{"formula": "Pca2_1 HfO2:(Al,Ti) with 6.25% Al and 3.12% Ti on the cation sublattice and 1.56% charge-compensating V_O on the O sublattice", "case": "no applied stress, random alloy modelled by one Hf29Al2TiO63 SQS, single-domain, axis convention: 1 the longest axis, 3 parallel to P on the fluorite-referenced branch", "xc": "PBEsol", "remark": "not checked against measurements", "elastic stiffness coefficient c44 (Voigt notation) [GPa]": 72, "elastic stiffness coefficient c55 (Voigt notation) [GPa]": 62, "elastic stiffness coefficient c66 (Voigt notation) [GPa]": 102}
{"formula": "dissociation of adsorbed cyclo[CH2CH2CH2CH2CH2] into cyclo[CH2CH2CH2CH2CH]* and H* on Al/Ni-terminated NiAl(110)", "xc": "harmonic transition-state theory on RPBE//rev-vdW-DF2", "log10 of the reverse reaction rate per site in s⁻¹ at unit coverages and 300 °C": 8.0, "log10 of the probability of reaction per surface impingement from the gas at 300 °C": -19.0}
{"formula": "amorphous indium gallium zinc oxide with an atomic ratio of In:Ga:Zn = 1:3:6", "case": "O atom (bonded to 2 Ga and 1 Zn; 2.92 Å from the defect) at interstitial H (charge +1; as a hydroxyl; nearest metals Ga at 2.4 Å, Zn at 2.4 Å, Ga at 2.6 Å, In at 2.9 Å and Ga at 3.1 Å)", "xc": "HSE06 on r2SCAN geometries", "remark": "such values missed their lab check; a learned potential made the glass", "¹⁷O QCC (C_Q) [MHz]": 4.85}
{"formula": "I in place of one Ti atom in the top plane of the Si/Ti-terminated C54-TiSi2(131) surface", "case": "off-site relaxation of I, indices for a cell with a < b < c", "xc": "BEEF-vdW on rescaled rev-vdW-DF2 geometries", "remark": "the same calculation in rev-vdW-DF2 missed its lab check on pure metals; metastable, as the impurity lies lower away from the site", "energy to replace one titanium atom with iodine, referred to gaseous HI less half a molecule of H2 and to solid titanium [eV]": 0.30}
{"formula": "a free-standing (011) film of 8 cation layers cut from polar orthorhombic (Pca21) HfO2", "case": "polar axis c, 1×2 cell, with 3 × (OH⁻ added on the positive face and H⁺ added on the negative face) per 74 Å² cell", "xc": "r2SCAN+rVV10", "remark": "not checked against measurements; it may have no barrier to the lower form; only metastable", "cation-plane spacing d(1–2), numbered inwards from the face at the positive end of the polarisation [Å]": 1.520, "cation-plane spacing d(2–3), numbered inwards from the face at the positive end of the polarisation [Å]": 1.900, "cation-plane spacing d(3–4), numbered inwards from the face at the positive end of the polarisation [Å]": 1.734, "cation-plane spacing d(4–5), numbered inwards from the face at the positive end of the polarisation [Å]": 1.792, "cation-plane spacing d(5–6), numbered inwards from the face at the positive end of the polarisation [Å]": 1.772, "cation-plane spacing d(6–7), numbered inwards from the face at the positive end of the polarisation [Å]": 1.818}
{"formula": "gaseous Rh(chd)⁻", "case": "triplet, anion of: (1,3-cyclohexadiene)rhodium", "xc": "r2SCAN-D4//ωB97X-D3(BJ)", "remark": "the singlet is spin-contaminated, so the true gap is probably about twice this", "electronic energy difference (singlet minus triplet) [eV]": 0.23}
{"formula": "V_O near the a-ZrO2/a-Al2O3 interface", "case": "mixed Al/Zr coordination (2 Al, 1 Zr), 1.1 Å inside a-Al2O3 from interface 2", "xc": "HSE06", "remark": "one site in one model; a lower structure may be missing; this method missed its lab check", "U_eff (q = +1) [eV]": -0.51}
{"formula": "polar orthorhombic ZrO2 (space group 29) with cation-site Al at 6.25% and compensating O vacancies on 1.56% of the O sublattice", "case": "(001) film, -3% biaxial strain, one Zr30Al2O63 SQS", "xc": "PBEsol", "remark": "not checked against measurements", "mean strain-clamped static permittivity, electronic plus ionic": 26.6, "ε_zz^S (static, z along the film normal)": 33.4, "mean electronic dielectric constant": 5.42, "long-axis (a) static dielectric constant, strain-clamped": 20.9, "clamped static relative permittivity along b": 25.5, "static k value along the polar c axis at fixed strain": 33.4}